Na2MnGeBr6 (R3, No. 146) | r2SCAN+U+rVV10 shifted to the HSE06 gap | refractive index at long wavelengths: 2.04 | electronic permittivity: 4.17 | refractive index at 589 nm: 2.14 | birefringence at long wavelengths: 0.003 | birefringence at 589 nm: 0.007 | Abbe number: 14